Si, (As_Si–As_Si) defect complex, total magnetic moment 1 μB for q = +1 and 0 μB for q = 0; DFT (r2SCAN) (remark: it has rearranged away from the named sites; the pair isn't bound at some charges; one vibration describes it poorly; such barriers missed their lab check, and real ones can be far lower); classical activation energy for hole capture at charge 0, from the CC diagram: 0.00 eV
bare GaAs(110), reaction NH3 → NH2* + H* (dissociative adsorption), 1.35 nm² cell; ωB97M-V//r²SCAN+rVV10 (remark: r2SCAN+rVV10 missed its lab check on barriers); energy barrier measured from the adsorbed state: 2.25 eV; E_TS relative to separated reactants: 0.92 eV; reverse activation energy: 0.73 eV
SiGe (F-43m) with Mg on 1.56% of the Ge sites (3.7×10²⁰ cm⁻³), ordered alloy, periodic array of neutral dopants, at the undoped r2SCAN lattice, no spin-orbit coupling; LAK on r²SCAN geometries (remark: not checked against measurements; its carriers are neither clearly free nor bound; the valence band edge is ill-defined); calculated mean energy of the in-gap dopant band (minority spin, VBM = 0): 0.19 eV; calculated bottom of the dopant-induced minority-spin band in the bandgap, referenced to the top of the valence band: 0.08 eV; calculated top of the minority-spin in-gap impurity band relative to the VBM: 0.34 eV; in-gap impurity band (IB) occupancy for minority spin: 11 %; in-gap IB weight on Mg (minority spin, ↓): 5 %; proportion of the impurity-induced minority-spin gap states on the magnesium atom's nearest neighbours: 29 %
hydroxylated (1̄11) surface of monoclinic HfO₂ with 2.3 terminal and 2.3 bridging OH groups per nm², Cl atom (in Cl5W; bonded to W; Cl-W 2.32 Å; one of 2 alike) of reacted WCl6 (split into Cl5W (on Hf and O) and Cl (on Hf)), adsorbed at an areal density of 0.76/nm²; r²SCAN on r²SCAN+rVV10 geometries (remark: other products may be lower); ground-state q_Bader(Cl): -0.49 e; range of initial-state Cl 2p3/2 core-level shifts among like atoms (max − min): 0.29 eV
C interstitial near the amorphous Al₂O₃/amorphous InGaZn₄O₇ interface, located 1.8 Å inside the amorphous InGaZn₄O₇ layer from interface 1, coordinated by 3 O at charge +4 and by 1 O + 2 Zn at charge 0; DFT (r2SCAN) (remark: one site in one model; shallow levels aren't counted; its depth differs with its charge); stable charge state q for any E_F in the a-InGaZn₄O₇ gap: 4 e
surface reaction Ta(CH₃)₂(NH)Cl* → Ta(CH₃)₂Cl* + NH* on the N termination of ε-phase TaN(101̄1); rev-vdW-DF2 (remark: this method puts whole depositions too far uphill); energy of reaction with all species adsorbed separately: 0.20 eV
AlN, point defect Na_Al, charge +2, spin 1, about C3v symmetry, nucleus: Na with 4 N at 2.21 to 2.28 Å, part of the defect, 2.21 Å from the atom with the most spin; hybrid DFT (HSE06) (remark: the ground state is unsure; may be spin-contaminated); ²³Na quadrupolar coupling constant C_Q: 0.54 MHz; asymmetry parameter η: 0.00; Voronoi atomic spin population ρ: 0.084 electrons; l = 0 projected spin population in the atom's PAW sphere: 0.017 electrons; p-orbital spin population in the atom's PAW sphere: 0.020 electrons
NbAs (I41md), free-standing 0.68 nm thick (112) film, 6 atomic layers, unlike faces with the top one Nb-terminated, with 3.2 Cl atoms/nm² adsorbed in an ordered layer on the top face; PBEsol on rescaled r²SCAN geometries (remark: functionals differ widely on its moments); density of states at the Fermi energy per conductor atom: 0.957 states/(eV atom)